Calculated properties

When the H(i)–O(i) center in bixbyite indium oxide (space group Ia-3, no. 206) (net spin 1 μB at charge 0 and 0 μB at charge -1) is calculated with DD-r²SCAN (remark: one charge is never the lowest (negative U); the host also self-traps holes; from an extrapolated curve; such barriers missed their lab check, and real ones can be far lower), the classical hole-capture energy barrier from the crossing of the configuration-coordinate curves, initial charge -1 is 0.25 eV.